Calculated properties

cleavage of the Ge–Si bond by aqueous NH₂O⁻ in the Ge(OH)₃-SiH₃ cluster model of SiGe, 3 further explicit waters, etchant at 1 mol/L, associative path by PBE0-D3(BJ)/SMD//B3LYP-D4 (remark: this method missed its lab check) => Gibbs energy of the product complex relative to the separated reactants (25 °C) -15.9 kJ/mol